Simulation summary

FeSi2 [P4/mmm] was studied in r²SCAN+rVV10+SOC, where its DOS within ~0.4 eV of E_F equals 0.376 states/eV per atom.
A neutral Ca-on-Sr antisite (site 1 of 2) in Sr3Ca4Zn [P4/mmm] (32-atom cell) was studied in BEEF-vdW, where its DOS within ~0.4 eV of E_F equals 1.203 states/eV per atom.
Within DFT (r2SCAN), a neutral aluminum-on-platinum antisite (Al_Pt) in TiPtCuAl [F-43m, #216] (supercell of 32 atoms) is found to have a DOS within ~0.4 eV of E_F of 0.404 states/eV per atom.
Within r²SCAN+rVV10, a neutral tungsten vacancy (V_W) (16-fold site) in W4Ni9 [R-3m, #166] (supercell of 52 atoms) is found to have a DOS within ~0.4 eV of E_F of 1.129 states/eV per atom.